{"formula": "diamond cubic elemental silicon", "sg": "Fd3̄m", "case": "chromium–indium complex (Crᵢ–In(Si)), charge 0, spin 5/2, about C3v symmetry, nucleus: Si with 4 Si at 2.35 to 2.42 Å and 1 Cr at 2.74 Å, 2.74 Å from the atom with the most spin, mean of 3 alike", "xc": "PBEsol on HSE06 geometries", "remark": "the isotropic part lacks core polarization", "²⁹Si isotropic hyperfine coupling constant [MHz]": 2.79, "²⁹Si anisotropic HFCC A_aniso (A∥ = A_iso + 2A_aniso) [MHz]": -1.59}
{"formula": "4H-carborundum", "case": "carbon–carbon complex (Cᵢ–C(Si)), 4H polytype, charge +1, spin 1/2, on the quasi-cubic site of Si, about Cs symmetry, nucleus: Si with 4 C at 1.87 to 1.89 Å, 2.75 Å from the atom with the most spin, mean of 2 alike", "xc": "hybrid DFT (HSE06)", "remark": "the isotropic part lacks core polarization", "²⁹Si isotropic hyperfine coupling constant [MHz]": -58.4, "²⁹Si anisotropic HFCC A_aniso (A∥ = A_iso + 2A_aniso) [MHz]": -4.95}
{"formula": "HfSiO₄ (hafnium(IV) silicate)", "sg": "I4₁/amd", "case": "hydrogen–lanthanum complex (Hᵢ–La(Hf)), charge +2, spin 1, about C1 symmetry, nucleus: Si with 4 O at 1.60 to 1.65 Å, 1.65 Å from the atom with the most spin", "xc": "PBEsol on HSE06 geometries", "remark": "the defect's images may have set the spin's place; the isotropic part lacks core polarization", "²⁹Si isotropic hyperfine coupling constant [MHz]": 9.61, "²⁹Si anisotropic HFCC A_aniso (A∥ = A_iso + 2A_aniso) [MHz]": -0.37}
{"formula": "zincblende Si₀.₅Ge₀.₅", "case": "nickel incorporated on the silicon sublattice (NiSi), an ordered alloy, charge -1, spin 1/2, about Cs symmetry, nucleus: Si with 4 Ge at 2.40 to 2.43 Å, 3.96 Å from the atom with the most spin, mean of 2 alike", "xc": "hybrid DFT (HSE06)", "remark": "not the lowest state that a search found; not HSE06's ground state; the isotropic part lacks core polarization", "²⁹Si isotropic hyperfine coupling constant [MHz]": 6.93, "²⁹Si anisotropic HFCC A_aniso (A∥ = A_iso + 2A_aniso) [MHz]": 1.73}
{"formula": "sinoite (disilicon dinitride oxide)", "case": "manganese incorporated on the silicon sublattice (MnSi), charge -1, spin 2, about C1 symmetry, nucleus: Si with 1 O at 1.64 Å and 3 N at 1.68 to 1.74 Å, 3.0 Å from the atom with the most spin", "xc": "DD-PBE0 on HSE06 geometries", "remark": "the isotropic part lacks core polarization", "²⁹Si isotropic hyperfine coupling constant [MHz]": -3.62, "²⁹Si anisotropic HFCC A_aniso (A∥ = A_iso + 2A_aniso) [MHz]": -0.61}
{"formula": "α-quartz silicon(IV) oxide", "sg": "P3₂21", "case": "lithium–magnesium complex (Liᵢ–Mg(Si)), charge +1, spin 1, about C2 symmetry, nucleus: Si with 4 O at 1.60 to 1.63 Å, 3.69 Å from the atom with the most spin, mean of 2 alike", "xc": "hybrid DFT (HSE06)", "remark": "the ground state is unsure; the isotropic part lacks core polarization", "²⁹Si isotropic hyperfine coupling constant [MHz]": 1.57, "²⁹Si anisotropic HFCC A_aniso (A∥ = A_iso + 2A_aniso) [MHz]": -0.20}
{"formula": "beta-trisilicon tetranitride", "case": "titanium–silicon complex (TiSi–SiN), charge 0, spin 1/2, on the N site with 3 Si at a mean 1.73 Å, about Cs symmetry, nucleus: Si with 4 N at 1.71 to 1.75 Å, 3.48 Å from the atom with the most spin, mean of 2 alike", "xc": "PBEsol on HSE06 geometries", "remark": "the isotropic part lacks core polarization", "²⁹Si isotropic hyperfine coupling constant [MHz]": -16.6, "²⁹Si anisotropic HFCC A_aniso (A∥ = A_iso + 2A_aniso) [MHz]": -0.88}